RPBE//rev-vdW-DF2 predicts that the reaction Co(iPr-dad)2* → Co(iPr-dad)* + iPr-dad* on Si-terminated CoSi2(111) precovered with 5.4 Cl per nm² (1.49 nm² cell, iPr-dad: 1,4-diisopropyl-1,4-diazabutadiene) (remark: DFT didn't follow the whole path) has an apparent activation barrier, referenced to the gas-phase reactant of 2.01 eV.